Q: What does PBEsol give for the band of the bend of CH bonded to two C and Ru (mixed with the twist of CH2 bonded to two C; C-C stretch of CH bonded to two C and Ru; the 3rd highest in wavenumber of 6 such; 5 modes per cell) at the reacting site after the step Ru(EtCp)2 → C14H17Ru* + H* (Ru(EtCp)2 dissociates at a C-H bond of an ethyl's CH3) on Ir(111), with a quarter layer of O in fcc hollows (2×2) (1.0 nm² cell) (remark: not checked against measurements; the product may have lower forms)?
A: The I$_{IR}$ per cell (E ⊥ surface) is 0.6 km/mol.